Computed values

Within BEEF-vdW, the (110) surface of Ba2SrMg in P4mm, No. 99 (12.0 Å thick layer) (remark: doubtful) is found to have a density of states within about 0.2 eV of the Fermi level of 1.472 states/eV per atom. Within GGA-PBEsol, neutral antisite antimony on the aluminum sublattice (next to 4 As) in Al5As4Sb in Imm2, No. 44 (30-site supercell, all Δμ = 0 relative to the elemental phases) (remark: doubtful: it includes the strain energy of another functional's geometry) is found to have a formation energy of 2.53 eV. Cl substituting for O in SrScPO in Pmc21 (1 in 8) was studied in r²SCAN, where its lattice constant a equals 4.728 Å, its lattice constant b equals 6.642 Å, its lattice constant c equals 6.128 Å, its mean distance from the doped site to its 2 nearest neighbours equals 2.562 Å and its change in volume per atom equals 1.278 %. The (100) surface of HfNi8 in I4/mmm, No. 139 (7.6 Å thick layer) was studied in HSE (remark: doubtful: it includes the strain energy of another functional's geometry), where its surface energy equals 1.75 J/m². Within GGA-PBEsol, neutral antisite gallium on the iron sublattice in UFeGa5 in P4/mmm, No. 123 (periodic cell with 28 atoms) (remark: doubtful: the run may have ended in a false, metastable or unconverged electronic or spin state) is found to have a density of states within about 0.4 eV of the Fermi level of 1.009 states/eV per atom, a spin polarisation near the Fermi level of 2.24 %, a net spin moment of the cell of 0.218 μB and a largest spin moment on one atom of 0.071 μB. Y2Pt6Si in R-3m, No. 166 was studied in r2SCAN+SOC, where its density of states within about 0.2 eV of the Fermi level equals 0.343 states/eV per atom. The (100) surface of NbRhNi in Amm2, No. 38 (9.6 Å thick layer) was studied in HSE, where its work function equals 4.38 eV. An arsenic dopant on a sulfur site in NaLiH2S2 in C2, No. 5 (1/8 substitution) was studied in HSE (remark: doubtful), where its theoretical widest gap near the Fermi level equals 1.437 eV.